{"compound": "SiOCH, modeled as methylated amorphous SiO₂ with 2.8 Si-CH₃ and 1.4 OH per nm²", "system": "C6H6 adsorbed, 1.45 nm² cell", "method": "rev-vdW-DF2//r2SCAN+rVV10", "remark": "not checked against measurements; one patch of a glass that a learned potential made; the slab may have a lower form", "energy of molecular adsorption, with negative values meaning bound [eV]": -0.53}
{"compound": "amorphous InGaZnO₄ generated with a cooling rate of 270 K/ps", "system": "O atom (bonded to 4 Zn at 1.89 to 2.10 Å), defect-free, quenched sample 6", "method": "HSE06 on r2SCAN geometries", "remark": "such values missed their lab check; a learned potential made the glass", "¹⁷O C_Q [MHz]": -1.56}